DFT results

MgCdSe2 (I-42d) | DD-RSH-CAM | computed band gap 3.0 eV
C5H13N3O3 (P-1), +1% biaxial strain in the (001) plane | HSE06+D3(BJ) | computed band gap 5.7 eV
Ba2ZrS2Te2 (I4/mmm) | HSE06 | computed band gap 0.6 eV
MgPb3Sn2Se6 (P3m1), +2% uniaxial strain along [11-20] | HSE06 | computed band gap 0.3 eV